Within DFT-HSE06, MoSnSSe3 (Cm, No. 8) is found to have a DOS within ~0.2 eV of E_F of 0.183 states/eV per atom.